DFT results

At the PET-MAD-S 1.6 (machine-learned potential) level, InGaNSb (R3m) (remark: without LO-TO splitting) shows a top optical phonon of 559 cm-1.

According to PBEsol, tetragonal Mn2CoNi (P4/mmm, No. 123) (remark: without LO-TO splitting) has a top optical phonon of 300 cm-1.